DFT results

compound; symmetry; case; theory; remark; result
monoclinic hafnia; -; Al_{Hf}; r2SCAN with HSE06 band edges + a polaron self-interaction correction; "a charge may not be stable; the host's gap may be too narrow; the carriers probably lie mostly on the host's atoms; this method missed its lab check"; "(0/-1) acceptor level above the valence band 1.15 eV; (0/-1) acceptor level below the conduction band 4.53 eV"
monoclinic gallium(III) oxide; -; N_{O}-Ti_{Ga} pair, charge-state-specific ground-state geometry; r2SCAN meta-GGA; "the pair may not be bound; not checked against measurements"; "(+2/+1) double donor level above the valence band 0.32 eV; rate of change with pressure of E_T − E_V for the (+2/+1) level -11 meV/GPa; d(E_C − E_T)/dp, +2/+1 level 56 meV/GPa"
4H-silicon carbide; -; K_{C}, 2b site, CN = 4 (Si), d_avg = 1.88 Å; r2SCAN with HSE06 band edges; "a lower state may be missing; the host's gap may be too narrow"; "(+2/+1) double donor level above the valence band 1.45 eV; (+2/+1) double donor level below the conduction band 1.69 eV"
h-boron nitride; -; Mn_{B}; HSE06 hybrid DFT; "less sure for a partly filled d or f shell; the host's gap may be too narrow; this method missed its lab check"; "(+1/0) donor level above the valence band 1.81 eV; (+1/0) donor level below the conduction band 3.71 eV; (0/-1) acceptor level above the valence band 3.31 eV; (0/-1) acceptor level below the conduction band 2.20 eV"
additional aluminum atom in an amorphous SiBCN matrix containing 8% hydrogen; -; average of the lowest-energy sites of the cells; PBEsol on r2SCAN geometries; "not checked against measurements; the glass is a bond-switching model; the guest binds to a flaw of the glass in some cells; this method may prefer other sites; a charge between them is left out, as it didn't stay on the guest; inside a band"; (+3/+1) transition level above the valence band -0.20 eV
cubic scandia; Ia-3; As_{i}; HSE06 hybrid DFT; "a lower state may be missing; an unsure finite-size correction; the host's gap may be too narrow; this method missed its lab check"; "(+5/+3) transition level above the valence band 1.54 eV; (+5/+3) transition level below the conduction band 4.18 eV"
zinc-blende ZnS; F-43m; vacancy of S next to interstitial H, in its lowest form at each charge; DD-r2SCAN; not checked against measurements; "(+1/-1) transition level above the valence band 2.79 eV; rate of change with pressure of E_T − E_V for the (+1/-1) level -43 meV/GPa; d(E_C − E_T)/dp, +1/-1 level 105 meV/GPa"
wurtzite gallium nitride; -; Pb_{Ga}, net magnetization 0 μB (q = +1), 1 μB (q = 0); HSE06 hybrid DFT; -; "(+1/0) donor level above the valence band 2.73 eV; (+1/0) donor level below the conduction band 0.48 eV"